rhombohedral Al₄C₃; HSE06; calculated smallest direct gap 2.918 eV
Ga₂Al₃P₄As in #160; GFN1-xTB (tight binding) (remark: without LO-TO splitting); top optical phonon 423 cm-1
tetragonal Ruddlesden-Popper Sr₃Hf₂O₇, +1% strain applied along the [110] axis; GGA-PBEsol; volume 15 Å³/atom
RuNiSi₄ in #166; GGA-PBE; volume 14 Å³/atom
GaAl5As6 in Cm; optB88-vdW; mean electron mass 0.12 m_e
CdHgZnSe₃ in #156; Stillinger-Weber (force field); elastic constant C44 19.77 GPa; Poisson's ratio (Hill average) 0.310; longitudinal speed of sound in a polycrystal 3.716 km/s; transverse speed of sound in a polycrystal 1.950 km/s; elastic Debye temperature 219.1 K
MgGaAlSe₄ in #82, under an applied pressure of 4 GPa; HSE06; calculated band gap 3.5 eV
tetragonal PtS; GW (G₀W₀@PBE); calculated band gap 1.2 eV; vs experiment: optical gap 0.8 eV (300 K, direct)